DFT results

crystal & space group & measured & theory & result \\
\hline
SrMg$_{2}$Au$_{2}$Ge$_{2}$ & R$\bar{3}$m, no. 166 & - & r2SCAN meta-GGA & elastic constant (C11) 150 GPa; elastic constant (C12) 60.1 GPa; elastic constant (C13) 26.8 GPa; elastic constant (C33) 97.1 GPa; elastic constant (C44) 32.6 GPa; elastic constant (C14) -7.9 GPa \\
MnAsSe & Pmn21 & - & r2SCAN meta-GGA & shear modulus 32.9 GPa; Young's modulus 83.6 GPa; Poisson ratio 0.27; density 5.63 g/cm³; hydrostatic bulk modulus 59.7 GPa; universal anisotropy index 0.22 \\
CsAuUTe$_{3}$ & Cmcm, no. 63 & - & r2SCAN+rVV10 & computed least direct gap 0.65 eV \\
C$_{6}$H$_{7}$N$_{5}$O$_{4}$S & P$\bar{1}$, no. 2 & - & HSE06 hybrid DFT & computed band gap 4.4 eV \\
Zn3Ga2 & R-3m & - & r2SCAN meta-GGA & volume 16 Å³/atom \\
MoFe$_{2}$Pt$_{8}$ & C2/m, no. 12 & - & r2SCAN meta-GGA & magnetisation 0.59 T; spin polarisation at Fermi level -11 % \\
Ce$_{3}$Th$_{2}$O$_{9}$ & Cm, no. 8 & - & r2SCAN+U & mean Bader charge (Ce) 2.23 e; mean Bader charge (Th) 2.77 e; mean Bader charge (O) -1.36 e \\
Y$_{6}$Cu$_{5}$Ga & Cmmm, no. 65 & - & r2SCAN meta-GGA & interband ε2 (0.5 eV) 79; interband ε2 (0.75 eV) 52; interband ε2 (1 eV) 31; interband ε2 (1.25 eV) 16; interband ε2 (1.5 eV) 11; interband ε2 (2 eV) 9.2 \\
K5NaH6 & C2/m & - & r2SCAN meta-GGA & volume 21 Å³/atom \\
Mg$_{6}$ZnVO$_{8}$ & P4/mmm, no. 123 & - & r2SCAN+U shifted to the HSE06 gap & refractive index at 589 nm (across c) 1.85; refractive index at 589 nm (along c) 1.82 \\
CuGaHfSe$_{3}$ & Cmcm, no. 63 & - & r2SCAN meta-GGA & energy of formation -0.9 eV/atom \\
GeO$_{2}$ & Ima2, no. 46 & GeO2 (rutile, P42/mnm): bulk modulus 257.6 GPa (ultrasonics) & r2SCAN meta-GGA & bulk modulus 29 GPa \\
Ra$_{2}$MgPuO$_{6}$ & Fm$\bar{3}$m, no. 225 & - & r2SCAN meta-GGA & nearest neighbours (Pu–O) 2.08 Å; nearest neighbours (Mg–O) 2.16 Å; nearest neighbours (Ra–O) 2.99 Å \\
Ti$_{4}$SnC$_{2}$S & P$\bar{6}$m2, no. 187 & - & r2SCAN meta-GGA & interband ε2 (0.5 eV) 46; interband ε2 (0.75 eV) 42; interband ε2 (1 eV) 32; interband ε2 (1.25 eV) 26; interband ε2 (1.5 eV) 28; interband ε2 (2 eV) 18 \\
IrPdZn$_{6}$ & Pmm2, no. 25 & - & r2SCAN meta-GGA & field gradient Vzz (Pd) 2.50 ×10²¹ V/m²; field gradient's asymmetry (Pd) 0.87; quadrupole coupling size (Pd) 39.9 MHz; highest NQR line (Pd) 10.8 MHz \\
Y$_{4}$AgZn$_{3}$ & R$\bar{3}$m, no. 166 & - & r2SCAN meta-GGA & computed band gap 0.0 eV \\